{"compound": "As2In3N", "space_group": "I-4m2, No. 119", "method": "DFT-r2SCAN", "lowest ω_opt(Γ) (< 0 if imaginary) [cm^-1]": 45.32}
{"compound": "AlB2-type tantalum diboride", "space_group": "P6/mmm, No. 191", "system": "+3.38% shear strain between [11-20] and [1-100]", "method": "DFT-PBE", "lowest ω_opt(Γ) (< 0 if imaginary) [cm^-1]": 371.8}
{"compound": "TiCo2PtSi4", "space_group": "Pm", "method": "PET-OMat-S (machine-learned potential)", "lowest ω_opt(Γ) (< 0 if imaginary) [cm^-1]": 113.3}
{"compound": "ordered Ge0.7Si0.3", "space_group": "R3m, No. 160", "method": "GFN1-xTB (tight binding)", "lowest ω_opt(Γ) (< 0 if imaginary) [cm^-1]": 42.90}
{"compound": "CHfNNb", "space_group": "P4/mmm, No. 123", "system": "+1% biaxial strain in the (001) plane", "method": "DFT-PBEsol", "lowest ω_opt(Γ) (< 0 if imaginary) [cm^-1]": 171.7}
{"compound": "GeSe", "system": "sheet", "method": "DFT-PBE", "lowest ω_opt(Γ) (< 0 if imaginary) [cm^-1]": 73.26}